{"formula": "Fe2Te", "sg": "P-3m1", "xc": "LDA", "density of states within about 0.2 eV of the Fermi level [states/eV per atom]": 0.833, "spin polarisation near the Fermi level [%]": 9.84, "shear modulus (Hill average) [GPa]": 32.88, "Young's modulus (Hill average) [GPa]": 84.92, "elastic constant C11 [GPa]": 190.0, "elastic constant C12 [GPa]": 84.49}
{"formula": "L12 Fe3Ga", "xc": "r2SCAN+rVV10", "density of states within about 0.4 eV of the Fermi level [states/eV per atom]": 0.439, "spin polarisation near the Fermi level [%]": -45.80, "largest spin moment on one atom [μB]": 2.578, "experiment": "Fe3Ga (Fm-3m): ordered moment = 1.5 μB (for Fe, 298 K, site A)"}